Q: What does DD-PBE0 on HSE06 geometries give for Ca on Ga's site next to N on O's site in beta-Ga2O3 [C2/m] (charge +3, spin 1/2, on the O site with 3 Ga at a mean 1.91 Å and the Ga site with 6 O at a mean 2.00 Å, about C1 symmetry, nucleus: Ca with 5 O at 2.13 to 2.33 Å, part of the defect, 3.39 Å from the atom with the most spin) (remark: the isotropic part lacks core polarization)?
A: The isotropic ⁴³Ca hyperfine coupling a is -0.24 MHz and the anisotropic ⁴³Ca hyperfine constant b (A∥ = a + 2b) is -0.22 MHz.